compound; case; theory; remark; result
O vacancy near the interface of SiO2 on Si0.75Ge0.25(001) strained to Si; in the amorphous SiO2, 0.4 Å away from interface 1; HISS; "one site in one model; a metastable level in HSE06; the same calculation in HSE06 missed its lab check"; transition level above valence band of Si0.75Ge0.25 (+2/+1) 0.07 eV
gaseous Mg(OH)(hfac); name: (hexafluoroacetylacetonato)(hydroxo)magnesium; ωB97M-V//ωB97X-D3(BJ); not checked against measurements; "vertical ionization energy 10.28 eV; adiabatic ionization energy 9.82 eV; vertical electron affinity 1.39 eV; adiabatic electron affinity 1.96 eV; anion vertical detachment energy 2.42 eV"